DFT-PBE predicts that a neutral Li antisite on the Pd site in LiPd2Sb (Fm-3m) (supercell of 32 atoms) has a mean outward shift of the defect site's first shell of neighbours of 0.030 Å and a largest shift of a host atom of 0.033 Å.

DFT-PBEsol gives a neutral Al-on-Fe antisite (next to 4 Al and 4 Fe) in Fe3Al (Fm-3m) (32-atom cell) a mean outward shift of the defect site's first shell of neighbours of 0.066 Å and a largest shift of a host atom of 0.092 Å.

DFT-PBEsol predicts that a neutral vacancy on the Pt sublattice in LiMgPtSn (F-43m) (supercell of 32 atoms) has a mean outward shift of the defect site's first shell of neighbours of -0.035 Å and a largest shift of a host atom of 0.075 Å.

DFT (LDA) predicts that a neutral vacancy on the Mg sublattice in MgHgSe2 (Cm) (biaxially strained by +2% in the (10-10) plane ({211} in cubic notation), cell of 36 atoms) has a mean outward shift of the defect site's first shell of neighbours of -0.190 Å and a largest shift of a host atom of 0.281 Å.